We ran TM on Mn₃Si₂Te₆ in P3̄1c (at 6 GPa) (remark: not the ground state) and found that its net spin moment is 0.85 Bohr magnetons per atom. We ran HSE06 on U₂RuGa₈ in P4/mmm (+0.8% uniaxial strain along [001]) (remark: not the ground state; doubtful) and found that its net spin moment is 0.49 Bohr magnetons per atom.